According to DFT (r2SCAN), zinc blende AlAs (F-43m) has a computed band gap of 1.8 eV. Measurements on it find a band gap of 2.23 eV (sphalerite, 298 K).
According to DFT (PBEsol), a substitutional Cu dopant (Cu_{Ni}) in hcp Ni (P63/mmc) (2.78% Cu) has a lattice constant a of 2.449 Å, a lattice constant c of 4.021 Å, a mean distance from the doped site to its 12 nearest neighbours of 2.463 Å and a change in volume per atom of 0.303 %.
According to DFT (r2SCAN), a B-on-C substitution (B_{C}) in Hf2CSn MAX phase (1 in 8) has a lattice constant a of 3.343 Å, a lattice constant c of 14.42 Å, a mean distance from the doped site to its 6 nearest neighbours of 2.308 Å and a change in volume per atom of 0.952 %.
At the DFT (PBEsol) level, the Ge3C(10-10) surface (P63mc) (6.2 Å film) shows a work function of 4.6 eV.